DFT results

the reaction P(CH3)2* → PCH3* + CH3* on Al/Cu-terminated θ-CuAl2(101) was studied in harmonic transition-state theory on rev-vdW-DF2 (remark: this method missed its lab check on barriers; the surface itself rearranges), where its base-10 logarithm of the forward reaction rate constant in s⁻¹ at 200 °C equals -3.3, its base-10 logarithm of the forward reaction rate constant in s⁻¹ at 300 °C equals -0.5, its base-10 logarithm of the forward reaction rate constant in s⁻¹ at 400 °C equals 1.4 and its log10 of the reverse rate constant in s⁻¹ at 300 °C, per site at unit coverages equals -1.1.

Within r²SCAN with a full core hole, an O atom (neighbours Zn at 2.05 Å (which has 4 O), In at 2.07 Å (5 O), In at 2.22 Å (6 O), In at 2.40 Å (6 O)) in In-Ga-Zn oxide (amorphous, 10:1:1 metal atomic ratio) (defect-free quenched configuration #6, spectral broadening 1 eV, measured ZnO peak used as the energy calibration standard) (remark: not checked against measurements; a learned potential made the glass) is found to have an O K-edge σ_abs at peak 1 of 2 of 1.03 Mb and an oxygen K-edge photoabsorption cross section at peak 2 of 2 of 0.65 Mb.